First-principles data

Q: What does DFT (PBEsol) give for CeThO4 (P4/mmm) (temperature: 300)?
A: The proportion of heat-carrying phonon scattering caused by 4-phonon interactions at 300 K (Peierls-Boltzmann equation, DFT-PBEsol) is 4 % and the thermal-conductivity-weighted median phonon mean free path Λ50 at 300 K (Boltzmann transport, PBEsol) is 18.1 nm.

Q: What does DFT (PBEsol) give for rhombohedral perovskite AlLaO3 (temperature: 300)?
A: The proportion of heat-carrying phonon scattering caused by 4-phonon interactions at 300 K (Peierls-Boltzmann equation, DFT-PBEsol) is 13 % and the thermal-conductivity-weighted median phonon mean free path Λ50 at 300 K (Boltzmann transport, PBEsol) is 3.3 nm.

Task: estimate the DFT (PBEsol) result for Al2UO6 (P-31m) (temperature: 300).
Answer: proportion of heat-carrying phonon scattering caused by 4-phonon interactions at 300 K (Peierls-Boltzmann equation, DFT-PBEsol) 3 % and thermal-conductivity-weighted median phonon mean free path Λ50 at 300 K (Boltzmann transport, PBEsol) 66.2 nm

Q: What does DFT (PBEsol) give for marcasite-type OsP2 (Pnnm) (temperature: 300)?
A: The proportion of heat-carrying phonon scattering caused by 4-phonon interactions at 300 K (Peierls-Boltzmann equation, DFT-PBEsol) is 1 % and the thermal-conductivity-weighted median phonon mean free path Λ50 at 300 K (Boltzmann transport, PBEsol) is 180.5 nm.

Task: estimate the DFT (PBEsol) result for La4O5S (P-3m1) (temperature: 300).
Answer: proportion of heat-carrying phonon scattering caused by 4-phonon interactions at 300 K (Peierls-Boltzmann equation, DFT-PBEsol) 17 % and thermal-conductivity-weighted median phonon mean free path Λ50 at 300 K (Boltzmann transport, PBEsol) 12.0 nm

Q: What does DFT (PBEsol) give for B2RaS4 (I4) (temperature: 300)?
A: The proportion of heat-carrying phonon scattering caused by 4-phonon interactions at 300 K (Peierls-Boltzmann equation, DFT-PBEsol) is 8 % and the thermal-conductivity-weighted median phonon mean free path Λ50 at 300 K (Boltzmann transport, PBEsol) is 15.3 nm.